DFT results

PBEsol predicts that HgAg$_{2}$Br$_{2}$I$_{2}$ (P1, no. 1) has a hole effective mass (harmonic mean over directions) of 0.469 m₀, a G$_{H}$ of 5.09 GPa, an aggregate Young's modulus Y (VRH) of 13.62 GPa, a Poisson's ratio (Voigt–Reuss–Hill average) of 0.338 and a longitudinal wave velocity of the polycrystalline aggregate of 1.878 km/s.